DFT results

| Formula | Space group | Functional | Remark | Result | lab value |
|---|---|---|---|---|---|
| tetragonal double perovskite strontium iron niobate | - | optPBE-vdW | not the ground state | calculated band gap 0.00 eV | Sr2FeNbO6 (cubic double perovskite, Fm-3m): band gap = 2.06 eV |
| Cd₃MgSTe₃ | No. 160 | PET-OMat-S (machine-learned potential) | - | formation energy -0.58 eV/atom | - |
| AlSi₂Y | No. 164 | DFT-LDA | - | volume 18.6 Å³/atom | - |
| GeHfNb₂Si₂Ti₃ | No. 38 | PET-MAD-S 1.6 (machine-learned potential) | without LO-TO splitting | highest zone-center phonon 399 cm-1 | - |